Calculated properties

Sm on GaSb(001) | DFT-r2SCAN | interface energy -3.09 J/m²
Ge(110) with a LaSi overlayer | DFT-r2SCAN | interface energy -0.886 J/m²
BP(110) with a CoAl overlayer | DFT-r2SCAN | interface energy 2.13 J/m²
Ge(111) with a TaGe2 overlayer | DFT-r2SCAN | interface energy 1.47 J/m²
Ir2Si on Ge(001) | DFT-r2SCAN | interface energy 0.576 J/m²
BeTe(110) with a Zr overlayer | DFT-r2SCAN | interface energy -0.161 J/m²
AlAs(001) with a Rh overlayer | DFT-r2SCAN | interface energy -0.111 J/m²
BAs(001) with a CoSi2 overlayer | DFT-r2SCAN | interface energy 1.62 J/m²